{"compound": "At2I", "space_group": "C2", "method": "rVV10", "⟨dNN⟩ (I site, 2-fold coordination) [angstrom]": 3.077}